Formula	Space group	Case	Theory	Remark	Distance between Fe and its 6th closest As neighbour [Å]	Fe–As stretching force constant for the 6th nearest As atom [eV/Å²]
cubic BAs	F-43m	interstitial Fe, charge +1, 3 unpaired electrons	HSE06 hybrid DFT	its small supercell probably lowers the symmetry; rough, as its electronic state depends on the k-points	2.52	5.2